When trigonal Ni2Mn (P-3m1) is calculated with r2SCAN meta-GGA (remark: not the ground state; doubtful), the lowest ω_opt(Γ) (< 0 if imaginary) is 142.3 cm-1.
When tetragonal UNCl (uranium nitride chloride) (P4/nmm) (ε_[001] = +3%, uniaxial) is calculated with HSE06 hybrid DFT (remark: doubtful), the calculated bandgap energy is 0.60 eV.
We ran GGA-PBEsol on tetragonal Fe5RhPt2 (I4/mmm) and found that its formation energy per atom is -0.06 eV/atom.
When rhombohedral MgLa2CrO6 (R-3) is calculated with AM05+SOC, the net spin moment is 0.20 Bohr magnetons per atom.
We ran GGA-PBEsol on monoclinic Y2FeC2 (C2/m) (+3% (001) biaxial strain) and found that its V/N is 15.7 Å^3/atom.
When monoclinic B6As5Sb (Pm) is calculated with DFT-LDA (remark: doubtful), the electron effective mass is 0.29 m0.
We ran HSE06 hybrid DFT on triclinic AlPS2Se2 (P1) and found that its calculated smallest valence-to-conduction band gap at the same k-point is 3.153 eV, its orientationally averaged effective hole mass (harmonic average) is 0.959 m0, its Voigt–Reuss–Hill shear modulus is 15.47 GPa, its E_VRH is 37.62 GPa, its ν_VRH is 0.216 and its polycrystalline P-wave velocity is 3.722 km/s.
When hexagonal ScTiZr6 (P-6m2) is calculated with PET-OMat-S (machine-learned potential), the bulk modulus K is 87 GPa.
We ran GGA-PBEsol on tetragonal Rb3CrO8 (I-42m) (remark: doubtful) and found that its orientationally averaged effective hole mass (harmonic average) is 7.881 m0.
We ran SG4 on monoclinic Y4SeTe5 (C2/m) (+1.2% (010) biaxial strain) and found that its DOS near EF (about ±0.2 eV) is 0.158 states/eV per atom.
When tetragonal Mg6ZnAl (P4/mmm) is calculated with PET-OMAD-S (machine-learned potential) (remark: without LO-TO splitting), the highest phonon wavenumber at q = 0 (without LO–TO splitting) is 272 cm-1.
When monoclinic AlSeF (C2/m) is calculated with HSE06+D3(BJ), the calculated bandgap energy is 4.48 eV.